{"compound": "amorphous In-Ga-O with In:Ga = 2:1", "system": "In atom (neighbours O at 2.09, 2.10, 2.16 and 2.16 Å; H at 1.91 Å; nearest metal In at 3.19 Å; 1.91 Å from the defect) at interstitial H (charge -1; as H on metal; nearest metals In at 1.9 Å, In at 1.9 Å, Ga at 2.5 Å, Ga at 2.6 Å and In at 3.2 Å)", "method": "r²SCAN", "remark": "such values missed their lab check, which had only other elements; a learned potential made the glass; usually not the lowest form at this charge; includes a lasting rearrangement of the glass", "¹¹⁵In NQCC (C_Q) [MHz]": 263, "EFG asymmetry parameter η": 0.54}
{"compound": "Ruddlesden-Popper Sr3Ti2O7 with 1 Sr replaced by Ba per 2 formula units", "system": "stress-free, space group Cmmm, the ideal Ruddlesden-Popper cell's axes a ≤ b, single domain at 0 K and fixed strain", "method": "r2SCAN+rVV10 with PBEsol's Born charges and ε∞", "remark": "this method missed its lab check", "dielectric constant along b between fields of ±1 MV/cm": 128, "ΔPb from 0 to 1 MV/cm (E ∥ b) [μC/cm2]": 11.26, "b-axis energy storage density (ESD) at 1 MV/cm [J/cm³]": 4.75}
{"compound": "β-Si3N4", "space_group": "P63/m", "system": "Fe on Si's site, charge -2, spin 2, about Cs symmetry, nucleus: Si with 4 N at 1.66 to 1.76 Å, 3.14 Å from the atom with the most spin, mean of 2 alike", "method": "r2SCAN on HSE06 geometries", "net unpaired spin inside the atomic Voronoi polyhedron [electrons]": 0.013}
{"compound": "Cu", "space_group": "Fm-3m", "system": "Zr on Cu's site at the intrinsic stacking fault on (111)", "method": "RPBE on r2SCAN geometries", "remark": "not checked against measurements", "E_seg at the site nearest the fault plane, negative for binding [eV]": -0.025}
{"compound": "underdense amorphous InGaZnO4 of density 5.53 g/cm³", "system": "In atom (bonded to 6 O; 3.83 Å from the defect) at an O vacancy (charge 0; the missing O was bonded to 2 In and 2 Zn; nearest metals In at 1.6 Å, In at 1.9 Å, Zn at 2.4 Å, Zn at 3.1 Å and Ga at 3.6 Å)", "method": "r²SCAN", "remark": "such values missed their lab check, which had only other elements; a learned potential made the glass; the sign means little, as η is near 1", "¹¹⁵In NQCC (C_Q) [MHz]": 114, "EFG asymmetry parameter η": 0.93}
{"compound": "SiH2CH3(a) → CH3(a) + SiH2(a) on the nickel (111) surface", "method": "r2SCAN+rVV10//rev-vdW-DF2", "remark": "not checked against measurements", "reaction energy for separately adsorbed reactants and products [eV]": 0.47}
{"compound": "wurtzite GaN containing 8.33 at.% antimony relative to total cations", "system": "unstressed single-domain crystal, disorder represented by a single Ga44Sb4N48 quasirandom cell", "method": "LDA", "remark": "not checked against measurements", "elastic modulus C11 [GPa]": 304, "elastic modulus C12 [GPa]": 119, "elastic modulus C13 [GPa]": 104, "elastic modulus C33 [GPa]": 356, "elastic modulus C44 [GPa]": 85}
{"compound": "OH-terminated amorphous HfO2 (6.7 OH nm⁻²)", "system": "reaction [C2H3O2]* + HfCp2Me2 → Me* + [C2H3O2]Hf(C5H5)2Me* (HfCp2Me2 = bis(cyclopentadienyl)dimethylhafnium) at a full inhibitor layer of acetic acid (bound by AcOH + OH* → C2H3O2* + H2O; 6.7 per nm²), cell footprint 1.19 nm²", "method": "ωB97M-V//r2SCAN+rVV10", "remark": "not checked against measurements; one patch of a glass that a learned potential made", "reaction energy to the adsorbed products, relative to the separated reactants [eV]": 0.83}
{"compound": "Pt(MeCp)Me3 adsorbed on Si(110), with one H on each top Si atom", "system": "non-dissociative adsorption, θ = 0.80 nm⁻²", "method": "r2SCAN+rVV10", "surface preparation energy (distortion to the adsorption geometry) [eV]": 0.00, "energy cost of distorting the adsorbate from its free geometry to its adsorbed geometry [eV]": 0.00, "interaction energy of the deformed adsorbate and surface [eV]": -0.46, "non-local dispersion part of the adsorption energy [eV]": -0.37}
{"compound": "buckled-dimer p(2×2) phase of the clean (100) face of germanium", "system": "reaction GeCl4 → GeCl3* + Cl*, 1.28 nm² supercell, gas pressure 10 Pa", "method": "transition-state theory on rev-vdW-DF2//r2SCAN+rVV10", "remark": "this method missed its lab check on sticking probabilities; a lower path may exist", "Arrhenius activation energy of the surface reaction starting from the adsorbed state at 250 °C [eV]": 0.20, "log10 of the rate constant from the adsorbed state in s⁻¹ at 250 °C": 10.2, "log10 of the rate constant of the reverse reaction in s⁻¹ at 250 °C": -8.0, "base-10 logarithm of the reactive sticking coefficient, 250 °C": -2.5}
{"compound": "transformation of CH3C(O)OOH plus SiH(GeH3)3 into CH3COOH plus SiH(GeH3)2(OGeH3) under aqueous conditions", "system": "1 mol dm⁻³ in pure water, undissociated forms, no explicit solvent", "method": "ωB97M-V/C-PCM//B3LYP-D4", "remark": "checked against only a few measurements", "ΔG at 25 °C [kJ mol⁻¹]": -406.9}
{"compound": "interstitial H in amorphous Ga-Zn-O with an Ga/Zn atomic ratio of 1/5", "system": "averaged over sites", "method": "HSE06 + transition-state theory with r2SCAN prefactors", "remark": "a learned potential made the glass; not checked against measurements", "log10(rate/s⁻¹) at T = 100 °C, metal-bound H hopping to another metal by the lowest-barrier path, charge -1": 2.2, "log10(rate/s⁻¹) at T = 250 °C, metal-bound H hopping to another metal by the lowest-barrier path, charge -1": 5.4, "log10(rate/s⁻¹) at T = 400 °C, metal-bound H hopping to another metal by the lowest-barrier path, charge -1": 7.1}
{"compound": "bare W(110)", "system": "reaction [C8H18O3P]H* + HfCp(NMe2)3 → [C8H18O3P]Hf(C5H5)(NMe2)2* + HNMe2 (HfCp(NMe2)3 = (cyclopentadienyl)tris(dimethylamido)hafnium) at a full inhibitor layer of octylphosphonic acid (bound by OctPO3H2 → PC8H18O3* + ½ H2; 5.4 per nm²), 1.48 nm² cell, gas at 10 Pa", "method": "transition-state theory on optB88-vdW//r2SCAN+rVV10", "remark": "not checked against measurements; from a constrained structure, not a true saddle; with estimated vibrations", "Arrhenius activation energy of the surface reaction starting from the adsorbed state at 250 °C [eV]": 9.76, "log10 of the rate constant from the adsorbed state in s⁻¹ at 250 °C": -85.8, "base-10 logarithm of the reactive sticking coefficient, 250 °C": -98.1}
{"compound": "amorphous In-Ga-Zn-O (In:Ga:Zn = 1:1:2)", "system": "O atom (bonded to 1 In, 1 Ga and 2 Zn; 3.00 Å from the defect) at an O vacancy (charge +2; the missing O was bonded to 1 In, 1 Ga and 2 Zn; nearest metals Zn at 2.4 Å, In at 2.5 Å, Zn at 2.7 Å, Zn at 2.9 Å and Ga at 3.0 Å)", "method": "r²SCAN", "remark": "not checked against measurements; a learned potential made the glass; includes a lasting rearrangement of the glass; without the cell's charged background, about 0.2 eV higher per unit of positive charge; with the core hole its sign may differ", "initial-state O 1s core-level binding energy shift relative to the O average in the defect-free film [eV]": -0.27, "initial-state contribution to the O 1s binding energy shift, referenced to the same atom with no defect present [eV]": 0.45}
{"compound": "the aqueous cleavage of the Si-Si bond of Si(NH2)3-SiH3 (a cluster model of silicon-rich nitride) by HF", "system": "3 further explicit waters, etchant at 1 mol/L, an alternative to the lowest path found, associative path", "method": "ωB97M-V/C-PCM//B3LYP-D4", "remark": "this method missed its lab check", "activation free energy at 25 °C (largest rise from the reactants or any earlier minimum) [kJ mol⁻¹]": 82.9}
{"compound": "HfO2 with the monoclinic P21/c structure and dual cation substitution by Sc (12.5%) and Nb (12.5%)", "system": "zero external stress, random alloy modelled by one Hf24Sc4Nb4O64 SQS", "method": "r2SCAN+rVV10", "Q_Bader(Sc), mean [e]": 2.12, "Q_Bader(Hf), mean [e]": 2.72, "Q_Bader(Nb), mean [e]": 2.88, "Q_Bader(O), mean [e]": -1.33}